DFT results

When CsKSnCl6 in F-43m is calculated with MACE-MPA-0 (machine-learned potential), the volume per atom is 32.3 A^3/atom.
When CuCdS2 in P-4m2 is calculated with RPBE, the volume per atom is 22.5 A^3/atom.